Computed values

hexagonal MoN2(10-10) slab in P-6m2, hexagonal, top layer 2 N, then Mo, from the bulk band edges by r2SCAN -> electron affinity 3.99 eV
orthorhombic Rh3NdSi2(101) slab in Imma, orthorhombic, top layer Rh, then 2 Si by r2SCAN -> work function 4.40 eV
triclinic GaY5S9(010) slab in P-1, triclinic, top layer Y, then Ga, from the bulk band edges by r2SCAN+rVV10 -> ionization potential 4.86 eV
monoclinic CuLaSe2 in P21/c, monoclinic, neutral vacant selenium site, Wyckoff 4e, x = 0.41, y = 0.11, z = 0.72, selenium-rich growth conditions by r2SCAN -> formation energy 3.56 eV
triclinic GaLu5S9 in P-1, triclinic, hydrogen at an interstitial site, optimal growth conditions for forming the defect by r2SCAN with HSE06 band edges -> formation energy with Fermi level at valence band top (charge +1) -0.12 eV, formation energy with Fermi level at valence band top (charge -1) 3.92 eV
orthorhombic Fe2BaOS2 in Pmmn, orthorhombic, neutral vacant iron site, Fe-rich chemical potentials by r2SCAN -> formation energy 0.47 eV
monoclinic Y2C3N6 in C2/m, monoclinic, silicon substitutional on nitrogen, 4i site at (0.31, 0, 0.67), in equilibrium with the host's decomposition products by r2SCAN with HSE06 band edges (remark: further charges may be stable) -> formation energy with Fermi level at valence band top (charge +3) 1.89 eV, formation energy with Fermi level at valence band top (charge +2) 3.51 eV, formation energy with Fermi level at valence band top (charge +1) 5.33 eV, formation energy with Fermi level at valence band top (charge 0) 7.61 eV, formation energy with Fermi level at valence band top (charge -1) 9.56 eV
Heusler InZrAu2(111) slab, top layer In, then Au by r2SCAN -> work function 4.44 eV